1. La2AlGe3 (Imm2): r2SCAN meta-GGA hyperbolic spectral bandwidth Δ(ħω) 0.00 eV, average imaginary part of the interband relative permittivity (800–2500 nm) 35